formula	symmetry	case	method	remark	result
germanium-doped tetragonal-phase Hf0.5Zr0.5O2 (P42/nmc), doping level 6.25% of cation sites	-	clamped to the polar phase's (111) plane at -2% biaxial strain, in its own lowest orientation, one quasi-random Hf15Zr15Ge2O64 cell	PBEsol	the same calculation in r2SCAN+rVV10 missed its lab check; the tetragonal cell is distorted, and is tetragonal only on average	mean static permittivity (at fixed strain) 32.3; static permittivity normal to the film (at fixed strain, with its fourfold axis at about 55° to the film's normal) 34.7; lowest principal static permittivity (at fixed strain) 19.8; middle principal static permittivity (at fixed strain) 35.6; highest principal static permittivity (at fixed strain) 41.7
amorphous InGaZnO4	-	reaction Zn-O + HF → Zn-F + H-O of one molecule with one Zn-O bond, at one 1.99 Å bond picked as typical, with the attacked Zn bonded to 4 O, and the leaving O to 3 Zn and 1 In at angles of 107°, 108° and 126° to the bond	PBE0-D3(BJ) on r2SCAN+rVV10 geometries	the same calculation in r2SCAN+rVV10 missed its lab check on reaction energies; a learned potential made the glass; other bonds change too; the search is unsure in glasses with a metal; the molecule falls apart with no barrier	reaction energy (from the free gas and the empty glass, negative if favourable) 0.26 eV
Si2ON2 (disilicon dinitride oxide)	Cmc21, #36	Ni_{Si}	DD-RSH-CAM	this method missed its lab check on levels	zero phonon line (hole capture at charge -2) 4.10 eV; relaxation energy (hole capture at charge -2) 1.11 eV; mean phonon energy (hole capture at charge -2) 100 meV; lower bound on the Huang Rhys factor (hole capture at charge -2) 11.1; classical barrier to nonradiative capture (hole capture at charge -2) 2.03 eV; emission peak if radiative (hole capture at charge -2) 3.00 eV
hydroxylated monoclinic HfO2(-111), with 2.3 terminal OH and 2.3 bridging OH per nm²	-	C atom (in C8H8O2Ru; bonded to 2 H and 2 C; one of 2 alike) of the adsorbed product of the step Ru(chd)(CO)3 → Ru(chd)(CO)2* + CO (chd = 1,3-cyclohexadiene), coverage 0.76 per nm²	r2SCAN on r2SCAN+rVV10 geometries	the product may have lower forms	Bader charge of C (ground state) 0.06 e; Bader charge of C (with the core hole, counting its charge) -1.05 e; adsorbate's gain of Bader electrons with the core hole (which overstates the charge transfer) 0.11; range of the initial-state C 1s shifts over the like atoms (highest less lowest) 0.13 eV
the product complex of the gas-phase ligand exchange InCl3 + Si2H6 → InHCl2 + SiH3SiH2Cl	-	singlet	ωB97X-D3(BJ)	-	Si-Cl distance (bond that the reaction forms) 2.13 Å; Si-Cl Mayer bond order (bond that the reaction forms) 0.91
reaction Ir(C2H4)2(Cp)* → Ir(C2H4)(Cp)* + C2H4* on Ir(111)	-	-	harmonic transition-state theory on rev-vdW-DF2	this method missed its lab check on barriers; only an estimate, as no saddle converged	log10 of the forward rate constant in s⁻¹ (200 °C) 3.1; log10 of the forward rate constant in s⁻¹ (300 °C) 5.2; log10 of the forward rate constant in s⁻¹ (400 °C) 6.7; log10 of the backward rate constant in s⁻¹ (300 °C, per site at unit coverages) -17.4; log10 of the reaction probability per collision from the gas (300 °C) -4.2
transfer of one hydrogen atom from a ligand of adsorbed Ru(acac)3 onto the Ru(10-15) surface to leave adsorbed Ru(CH3C(O)CHC(CH2)O)(acac)2	-	acac: acetylacetonate	rev-vdW-DF2	this method puts whole depositions too far uphill	reaction energy (each species adsorbed separately) -0.81 eV
SnS-type monolayer SnS	-	in a form with no polar shift, on its own relaxed lattice	r2SCAN+rVV10	not checked against measurements	energy relative to the polar form 45.66 meV per 4-atom cell